When HfO2, o-phase, Pbca, antipolar (polar-phase (011) in-plane lattice, ε_∥ = -2%, this phase in its lowest-energy epitaxial orientation) is calculated with r2SCAN (remark: not checked against measurements), the total energy difference with respect to the Pca2_1 ferroelectric film is -21.4 meV per formula unit.
When ZrO2:Ba (Pca2₁, 3.12% cation-site substitution, 1.56% of O sites vacant for charge balance) (epitaxially strained to the (111) plane of the polar phase at -2% biaxial strain, in its own lowest-energy orientation, single Zr31BaO63 SQS) is calculated with HSE06 on r²SCAN+rVV10 geometries (remark: not checked against measurements), the total energy difference with respect to the Pca2_1 ferroelectric film is 0.0 meV per formula unit.
When ZrO2:Sr (Pca2₁, 3.12% cation-site substitution, 1.56% of O sites vacant for charge balance) (epitaxially strained to the (111) plane of the polar phase at -3% biaxial strain, in its own lowest-energy orientation, single Zr31SrO63 SQS) is calculated with r²SCAN+rVV10 (remark: not checked against measurements), the total energy difference with respect to the Pca2_1 ferroelectric film is -0.3 meV per formula unit.
When Hf0.5Zr0.5O2:Gd (Pca2₁, 6.25% cation-site substitution, 1.56% of O sites vacant for charge balance) (epitaxially strained to the (001) plane of the polar phase at -3% biaxial strain, in its own lowest-energy orientation, single Hf15Zr15Gd2O63 SQS) is calculated with r2SCAN (remark: not checked against measurements), the total energy difference with respect to the Pca2_1 ferroelectric film is -59.8 meV per formula unit.
When polar orthorhombic (Pca21) ZrO2 with Gd on 6.25% of the cation sites and compensating vacancies on 1.56% of the O sites (clamped to the polar phase's (001) plane at -3% biaxial strain, in its own lowest orientation, one quasi-random Zr30Gd2O63 cell) is calculated with PBEsol (remark: not checked against measurements), the total energy difference with respect to the Pca2_1 ferroelectric film is -55.1 meV per formula unit.
When HfO2 + 3.12 at.% Ba (cation basis), orthorhombic Pbca, antipolar, with 1.56% of O sites empty to balance the dopant charge (epitaxially strained to the (001) plane of the polar phase at -1% biaxial strain, in its own lowest-energy orientation, single Hf31BaO63 SQS) is calculated with r²SCAN+rVV10 (remark: not checked against measurements), the total energy difference with respect to the Pca2_1 ferroelectric film is -24.9 meV per formula unit.
We ran HSE06 on r²SCAN+rVV10 geometries on antipolar Pbca-Hf0.5Zr0.5O2 with 6.25% of the host cations replaced by titanium (epitaxially strained to the (001) plane of the polar phase at +3% biaxial strain, in its own lowest-energy orientation, single Hf15Zr15Ti2O64 SQS) (remark: not checked against measurements) and found that its total energy difference with respect to the Pca2_1 ferroelectric film is 11.4 meV per formula unit.